{"compound": "FePd3B4", "space_group": "Pmm2", "system": "spins parallel", "method": "r²SCAN+SOC", "maximum site-projected spin moment [μ_B]": 1.945, "largest magnitude of the atomic orbital moment μ_L [μ_B]": 0.015}
{"compound": "C6H14Cl4CoP2", "space_group": "P2_1/c", "method": "HSE06+D3", "maximum site-projected spin moment [μ_B]": 2.640}
{"compound": "Mg2ZrMnN4", "space_group": "P2/m", "system": "on the lattice of Mg2ZrTiN4", "method": "AM05", "maximum site-projected spin moment [μ_B]": 2.710}
{"compound": "GdF3", "space_group": "P63/mmc", "method": "DFT-r2SCAN", "maximum site-projected spin moment [μ_B]": 6.756}
{"compound": "GdY3Cu2O8", "space_group": "Amm2", "system": "+2% uniaxial strain along [010]", "method": "DFT-HSE06", "remark": "doubtful", "maximum site-projected spin moment [μ_B]": 6.841}
{"compound": "Y6FeO12", "space_group": "R-3", "method": "DFT-PBEsol", "remark": "doubtful: two programs disagree under PBEsol", "maximum site-projected spin moment [μ_B]": 2.425}
{"compound": "HgRhF6", "space_group": "R-3", "method": "r²SCAN+rVV10", "maximum site-projected spin moment [μ_B]": 0.640}
{"compound": "MnAs2O6", "space_group": "P-31m", "system": "spins parallel", "method": "DFT-PBEsol", "maximum site-projected spin moment [μ_B]": 4.492}
{"compound": "Li2PbMnCl6", "space_group": "P-1", "system": "spins 120° spiral", "method": "PBEsol+U", "maximum site-projected spin moment [μ_B]": 4.444, "E − E(FM start) [meV per Mn atom]": -1.219}
{"compound": "Li2MnCl4", "space_group": "I-42m", "system": "+2.4% biaxial strain in the (001) plane", "method": "WC", "maximum site-projected spin moment [μ_B]": 4.254}
{"compound": "rock salt CoO", "space_group": "Fm-3m", "system": "+1.6% biaxial strain in the (110) plane, other dimensions held", "method": "DFT-HSE06", "remark": "not the ground state", "maximum site-projected spin moment [μ_B]": 2.715, "expt.": "unstrained CoO (Fm-3m): ordered moment = 3.8 μB (for Co, bulk)"}
{"compound": "LiOsAs2O6", "space_group": "R3", "method": "DFT-r2SCAN", "maximum site-projected spin moment [μ_B]": 2.084}
{"compound": "Cr4SnS8", "space_group": "F-43m", "system": "spins parallel", "method": "WC", "maximum site-projected spin moment [μ_B]": 2.637}
{"compound": "CdMn3Se2Te2", "space_group": "R3m", "method": "TASK", "remark": "not the ground state", "maximum site-projected spin moment [μ_B]": 4.600}
{"compound": "Ca2MnSbO6", "space_group": "C2/m", "system": "+2.4% shear strain between [001] and [010]", "method": "DFT (LDA)", "remark": "not the ground state", "maximum site-projected spin moment [μ_B]": 3.768}
{"compound": "Ni2ZrSnO6", "space_group": "R3", "system": "spins ferromagnetic", "method": "SCAN", "maximum site-projected spin moment [μ_B]": 1.680}
{"compound": "TaFeTe2", "space_group": "P3m1", "system": "spins up-up-down", "method": "PBEsol+SOC", "maximum site-projected spin moment [μ_B]": 0.969, "largest magnitude of the atomic orbital moment μ_L [μ_B]": 0.034}
{"compound": "O", "space_group": "P42/mnm", "method": "SCAN0", "maximum site-projected spin moment [μ_B]": 0.846}
{"compound": "MoBr4", "space_group": "C2/m", "system": "+1.6% uniaxial strain along [001], other dimensions held", "method": "rVV10", "maximum site-projected spin moment [μ_B]": 0.759, "energy difference ΔE with respect to the unstrained lattice [meV per atom]": 0.616, "uniaxial normal stress (compression negative) [GPa]": 0.423}
{"compound": "MnS2", "space_group": "P6_3mc", "system": "spins up-down-up-down", "method": "DFT (LDA)", "maximum site-projected spin moment [μ_B]": 2.173, "E − E(FM start) [meV per Mn atom]": -6.642, "expt.": "MnS2 (pyrite, Pa-3): ordered moment = 5 μB (for Mn)"}
{"compound": "OsTlBr6", "space_group": "R-3m", "system": "on the lattice of OsTlCl6", "method": "HLE17", "maximum site-projected spin moment [μ_B]": 1.832}
{"compound": "CaRuPb2O6", "space_group": "R-3", "system": "R-3 order with 57% unlike pairs", "method": "DFT-HSE06", "maximum site-projected spin moment [μ_B]": 1.544}
{"compound": "Na3PuO4", "space_group": "Fmmm", "method": "DFT-HSE06", "maximum site-projected spin moment [μ_B]": 3.470}
{"compound": "Nd2FeCoO6", "space_group": "P4/mmm", "method": "DFT-PBEsol", "maximum site-projected spin moment [μ_B]": 2.942}
{"compound": "KCdCrBr6", "space_group": "P312", "system": "+1% biaxial strain in the (0001) plane, other dimensions held", "method": "DFT-PBEsol", "maximum site-projected spin moment [μ_B]": 2.881, "energy difference ΔE with respect to the unstrained lattice [meV per atom]": 0.958, "average in-plane stress (σ_xx + σ_yy)/2 (tensile > 0) [GPa]": 0.510}
{"compound": "Au7AgCoSn3", "space_group": "Imm2", "method": "optB88-vdW", "maximum site-projected spin moment [μ_B]": 1.216}
{"compound": "HgMnF6", "space_group": "C2/m", "method": "rev-vdW-DF2", "maximum site-projected spin moment [μ_B]": 2.700}
{"compound": "VW3O8", "space_group": "Immm", "system": "-3.6% uniaxial strain along [001], other dimensions held", "method": "DFT-HSE06", "maximum site-projected spin moment [μ_B]": 1.786}
{"compound": "Na2NiSnO4", "space_group": "P2/m", "system": "spins parallel", "method": "DFT-PBEsol", "maximum site-projected spin moment [μ_B]": 1.528}
{"compound": "CdIrF6", "space_group": "R-3", "method": "DFT-HSE06", "maximum site-projected spin moment [μ_B]": 0.632}
{"compound": "RbCeS2", "space_group": "R-3m", "method": "mTASK", "maximum site-projected spin moment [μ_B]": 0.992}
{"compound": "perovskite FeTiO3", "space_group": "Pnma", "method": "M06-2X", "remark": "not the ground state", "maximum site-projected spin moment [μ_B]": 3.717, "expt.": "FeTiO3 (ilmenite, R-3): ordered moment = 4 μB (for Fe)"}